Crystal; Symmetry; System; Functional; Remark; Result
Ti4CSb2P; P-3m1; neutral O in an interstitial position (O_i), 32-site supercell; r²SCAN; -; density of states N(E) averaged over approximately E_F ± 0.4 eV 0.534 states/eV per atom
Zr5MnSb2; I4/mcm; -; PBEsol; -; "density of states N(E) averaged over approximately E_F ± 0.4 eV 0.984 states/eV per atom; spin polarization near E_F 12.66 %; highest spin magnetic moment among all atomic sites 1.579 μB"
W2Ir3Co3; Amm2; Pt replacing Ir (Pt_Ir) (site 1 of 2), 1 out of 12; HISS; doubtful: the cell isn't fully relaxed; "density of states N(E) averaged over approximately E_F ± 0.4 eV 0.282 states/eV per atom; spin polarization near E_F 24.38 %; total magnetic moment per cell 24.71 μB; highest spin magnetic moment among all atomic sites 2.157 μB"
Sr2Ca2La4In7Sn; Cm; middle pair; PBEsol; -; "density of states N(E) averaged over approximately E_F ± 0.4 eV 0.686 states/eV per atom; energy of the pair relative to the two isolated defects 0.075 eV"
FeZnSnO4; Imma; neutral Ar in an interstitial position (Ar_i), 28-site supercell; r²SCAN; -; "density of states N(E) averaged over approximately E_F ± 0.4 eV 0.129 states/eV per atom; spin polarization near E_F -90.10 %; total magnetic moment per cell 16.15 μB; highest spin magnetic moment among all atomic sites 3.561 μB"
Ag9Zn2Ga; P4/mmm; -; LDA; -; density of states N(E) averaged over approximately E_F ± 0.4 eV 0.299 states/eV per atom
Al6Te7Se; Pm; -; SG4; -; density of states N(E) averaged over approximately E_F ± 0.4 eV 0.211 states/eV per atom
Au12Ge; Im-3; -; PBEsol; doubtful; density of states N(E) averaged over approximately E_F ± 0.4 eV 0.361 states/eV per atom
ScTe; P63/mmc; -; TM; -; density of states N(E) averaged over approximately E_F ± 0.4 eV 0.640 states/eV per atom
ScPdNiSi3; C2/m; Pt replacing Pd (Pt_Pd), 1 out of 8; r²SCAN; -; density of states N(E) averaged over approximately E_F ± 0.4 eV 0.360 states/eV per atom
HfTa3C4; Cmmm; neutral Ta vacancy defect (v_Ta) (site 2 of 2), 32-site supercell; TM; -; density of states N(E) averaged over approximately E_F ± 0.4 eV 0.243 states/eV per atom
Ca2Ru3CoB4; P-4m2; N replacing B (N_B) (next to 4 Ru), 1 out of 16; PBEsol; -; density of states N(E) averaged over approximately E_F ± 0.4 eV 0.494 states/eV per atom
Nb5In; P4/mmm; -; r2SCAN+D3(BJ)-ATM; -; density of states N(E) averaged over approximately E_F ± 0.4 eV 0.796 states/eV per atom
fluorite-type PtAl2; Fm-3m; Cr replacing Al (Cr_Al), 1 out of 16; HSE12; -; "density of states N(E) averaged over approximately E_F ± 0.4 eV 0.312 states/eV per atom; spin polarization near E_F 2.13 %; total magnetic moment per cell 3.765 μB; highest spin magnetic moment among all atomic sites 3.830 μB"
MgSc4Ag5; P4/mmm; Zr substituting for Sc (site 2 of 2), 1 in 16; r2SCAN+D3(BJ); -; density of states N(E) averaged over approximately E_F ± 0.4 eV 0.779 states/eV per atom
A15 Ti3Ir; Pm-3n; -; r2SCAN+SOC; -; density of states N(E) averaged over approximately E_F ± 0.4 eV 1.219 states/eV per atom